| crystal | symmetry | case | method | remark | result |
|---|---|---|---|---|---|
| non-crystalline Cu₆₅O₃₅ | - | quenched from the melt | GGA-PBEsol | a learned potential made the glass | typical O–O nearest-neighbor distance 2.89 Å; O-to-closest-Cu separation (typ.) 1.83 Å; typical Cu–Cu nearest-neighbor distance 2.52 Å |
| RuAl | Pm-3m | randomly placed interstitial O atoms, 11.8 per 100 lattice sites | GGA-PBEsol | - | typical O–O nearest-neighbor distance 2.95 Å; typical dNN(O→Al) 1.82 Å; typical dNN(O→Ru) 2.09 Å; typical Al–Al nearest-neighbor distance 2.82 Å; typical dNN(Al→Ru) 2.51 Å; typical Ru–Ru nearest-neighbor distance 2.94 Å |
| trigonal Ta₂N | P-3m1, #164 | random distribution of O on the N sublattice, concentration 36% on the nitrogen sublattice, 12.1 per 100 sites overall | GGA-PBEsol | a cell changed shape, which a film might not allow | typical O–O nearest-neighbor distance 2.85 Å; typical dNN(O→N) 2.87 Å; typical dNN(O→Ta) 2.20 Å; typical N–N nearest-neighbor distance 2.91 Å; typical dNN(N→Ta) 2.16 Å; typical Ta–Ta nearest-neighbor distance 2.80 Å |
| orthorhombic RhSi | Pnma, #62 | random distribution of interstitial oxygen, concentration of 6.0 per 100 host sites | GGA-PBEsol | many defects may have changed form on relaxing | typical O–O nearest-neighbor distance 4.23 Å; typical dNN(O→Rh) 2.07 Å; typical dNN(O→Si) 1.74 Å; typical Rh–Rh nearest-neighbor distance 2.83 Å; typical dNN(Rh→Si) 2.36 Å; typical Si–Si nearest-neighbor distance 2.68 Å |